Computed values

Compound	Space group	Case	Method	Remark	Result
FeB (iron monoboride)	P$\bar{6}$m2	+0.75% [1$\bar{1}$00] uniaxial strain	mBEEF	-	average DOS within approximately ±0.2 eV of the Fermi level 0.400 states/eV per atom; average v$_{F}$ 3.938 10⁵ m/s; strain energy E$_{s}$ 0.530 meV/atom; uniaxial stress (tension positive) 3.008 GPa
TaMoNiGa5	Pmm2	-	PBEsol	-	average DOS within approximately ±0.2 eV of the Fermi level 0.463 states/eV per atom
HgGeH$_{6}$	Fm$\bar{3}$m	-	rMS-RPBEl	-	average DOS within approximately ±0.2 eV of the Fermi level 0.130 states/eV per atom
PtSn4-type Sn$_{4}$Ir	-	-3.6% (010) biaxial strain	PBEsol	doubtful	average DOS within approximately ±0.2 eV of the Fermi level 0.289 states/eV per atom
Ge$_{4}$SiC	P3m1	10 GPa	HSE06	-	average DOS within approximately ±0.2 eV of the Fermi level 0.107 states/eV per atom
TiWNi2Al4	Pmm2	-	r²SCAN	-	average DOS within approximately ±0.2 eV of the Fermi level 0.586 states/eV per atom
ordered Hf$_{2}$Mo$_{0.5}$W$_{0.5}$Pb	P4/mmm	+3% (100) biaxial strain	HSE06	-	average DOS within approximately ±0.2 eV of the Fermi level 0.324 states/eV per atom
AgY$_{4}$Mg$_{3}$	P4/mmm	-	HSE06	-	average DOS within approximately ±0.2 eV of the Fermi level 0.685 states/eV per atom
Al$_{6}$AgBa	P4/mmm	same cell size and shape as BaAgZn$_{6}$	SOGGA	-	average DOS within approximately ±0.2 eV of the Fermi level 0.271 states/eV per atom
Zn$_{3}$Au$_{5}$	P4/mmm	-	optPBE-vdW	-	average DOS within approximately ±0.2 eV of the Fermi level 0.250 states/eV per atom
intermetallic ErRhIn5	P4/mmm	-	PBEsol	-	average DOS within approximately ±0.2 eV of the Fermi level 1.505 states/eV per atom; spin polarisation in the vicinity of the Fermi level -79.38 %; largest local spin magnetic moment μ$_{spin}$ 2.411 μ_B
Nb$_{4}$TiN$_{5}$	C2/m	12 GPa	r²SCAN	-	average DOS within approximately ±0.2 eV of the Fermi level 0.396 states/eV per atom
PdMo$_{3}$	Pm$\bar{3}$n	same cell size and shape as Nb$_{3}$Pd	TM	-	average DOS within approximately ±0.2 eV of the Fermi level 1.189 states/eV per atom
Pd$_{2}$V	Immm	-	HSE06	-	average DOS within approximately ±0.2 eV of the Fermi level 0.625 states/eV per atom; average v$_{F}$ 5.413 10⁵ m/s
Al$_{3}$CuNiPdZr$_{3}$	P$\bar{6}$	under biaxial strain of +1.5% in the (11$\bar{2}$0) plane, other dimensions fixed	r²SCAN	-	average DOS within approximately ±0.2 eV of the Fermi level 0.560 states/eV per atom; strain energy E$_{s}$ 7.221 meV/atom; average in-plane stress (tensile positive) 4.408 GPa
PbFe$_{2}$La	P6$_{3}$/mmc	-	PBEsol	-	average DOS within approximately ±0.2 eV of the Fermi level 0.930 states/eV per atom; spin polarisation in the vicinity of the Fermi level -23.46 %; largest local spin magnetic moment μ$_{spin}$ 1.908 μ_B; magnetocrystalline anisotropy K per atom (K > 0 for an easy axis) 0.223 meV/atom; MCA energy density (+ easy axis, − easy plane) 1.671 MJ/m³; orbital moment m$_{orb}$ of the most strongly magnetic element 0.071 μ_B
SnHf$_{3}$	Pm$\bar{3}$m	-	LDA+U	-	average DOS within approximately ±0.2 eV of the Fermi level 0.988 states/eV per atom; average v$_{F}$ 3.246 10⁵ m/s
Cu$_{3}$Zn$_{4}$	I4/mmm	-	LDA	-	average DOS within approximately ±0.2 eV of the Fermi level 0.233 states/eV per atom
SnY$_{4}$PTe$_{2}$	P2/m	-	r²SCAN	-	average DOS within approximately ±0.2 eV of the Fermi level 0.286 states/eV per atom
TaWN2	P-6m2	-3.6% biaxial strain in the (0001) plane, other dimensions held	r²SCAN	-	average DOS within approximately ±0.2 eV of the Fermi level 0.353 states/eV per atom; average v$_{F}$ 6.282 10⁵ m/s; strain energy E$_{s}$ 82.12 meV/atom; average in-plane stress (tensile positive) -37.80 GPa
GaV$_{2}$Si	P6$_{3}$/mmc	-	LDA	-	average DOS within approximately ±0.2 eV of the Fermi level 0.822 states/eV per atom
Fe4Co4PtNi	Amm2	at 5 GPa	PBEsol	doubtful	average DOS within approximately ±0.2 eV of the Fermi level 1.145 states/eV per atom; spin polarisation in the vicinity of the Fermi level -25.19 %
AlCo$_{3}$Ta$_{2}$	P4/mmm	-	PBEsol	-	average DOS within approximately ±0.2 eV of the Fermi level 0.917 states/eV per atom
CuCo$_{3}$O	Pm$\bar{3}$m	-	LDA	-	average DOS within approximately ±0.2 eV of the Fermi level 1.295 states/eV per atom; spin polarisation in the vicinity of the Fermi level -84.19 %; largest local spin magnetic moment μ$_{spin}$ 1.166 μ_B
Cr$_{2}$B$_{3}$	Cmcm	+0.5% [010] uniaxial strain	r²SCAN	-	average DOS within approximately ±0.2 eV of the Fermi level 0.577 states/eV per atom; strain energy E$_{s}$ 0.281 meV/atom; uniaxial stress (tension positive) 2.731 GPa
Ti$_{2}$HfAlN$_{4}$	P2/m	same cell size and shape as ScHfTi$_{2}$N$_{4}$	optPBE-vdW	-	average DOS within approximately ±0.2 eV of the Fermi level 0.440 states/eV per atom
rock-salt yttrium monotelluride	-	-	v2-sregTM	-	average DOS within approximately ±0.2 eV of the Fermi level 0.588 states/eV per atom; average v$_{F}$ 7.729 10⁵ m/s
MnPtCoAl	F-43m	-	OFR2	-	average DOS within approximately ±0.2 eV of the Fermi level 0.205 states/eV per atom; average v$_{F}$ 7.793 10⁵ m/s; spin polarisation in the vicinity of the Fermi level 98.16 %; largest local spin magnetic moment μ$_{spin}$ 3.459 μ_B
Y$_{5}$N	R$\bar{3}$m	-	r2SCAN+D3(BJ)-ATM	-	average DOS within approximately ±0.2 eV of the Fermi level 0.987 states/eV per atom
AgRh$_{3}$Ir$_{2}$	P3m1	same cell size and shape as Ir$_{2}$Co$_{3}$Ag	OFR2	-	average DOS within approximately ±0.2 eV of the Fermi level 1.066 states/eV per atom
ZrWGe2Si2	C2/m	at 2.5 GPa	PBEsol	-	average DOS within approximately ±0.2 eV of the Fermi level 0.305 states/eV per atom
SnAlNb$_{6}$C$_{2}$	Fm$\bar{3}$m	-	WC	-	average DOS within approximately ±0.2 eV of the Fermi level 1.493 states/eV per atom